Task: estimate the r2SCAN result for intermetallic PtAuIn$_2$ (space group No. 164).
Answer: interband ε2 (0.5 eV) 37, interband ε2 (0.75 eV) 20, interband ε2 (1 eV) 18, interband ε2 (1.25 eV) 18, interband ε2 (1.5 eV) 15 and interband ε2 (2 eV) 10